compound & space group & case & functional & remark & A$_{iso}$(¹⁷⁷Hf) [MHz] & b(¹⁷⁷Hf) in A∥ = a + 2b [MHz] \\
\hline
monoclinic hafnium oxide & P2$_1$/c, No. 14 & hafnium-site copper, charge -2, spin 1/2, about C1 symmetry, nucleus: Hf with 7 O at 2.01 to 2.27 Å, 3.6 Å from the atom with the most spin & PBEsol on HSE06 geometries & hardly checked against measurements for such a metal; the isotropic part lacks core polarization & 11.6 & 0.93 \\